Calculated properties

At the HSE06 hybrid DFT level, V$_{2}$FeCaBa$_{2}$F$_{14}$ (C2/c) shows a sizes of the largest moments within atomic spheres (Fe) of 3.42 μB and a sizes of the largest moments within atomic spheres (V) of 1.52 μB.
At the r2SCAN meta-GGA level, CePt4In (F-43m) shows an interband ε2 (0.5 eV) of 83, an interband ε2 (0.75 eV) of 62, an interband ε2 (1 eV) of 40, an interband ε2 (1.25 eV) of 27, an interband ε2 (1.5 eV) of 36 and an interband ε2 (2 eV) of 27.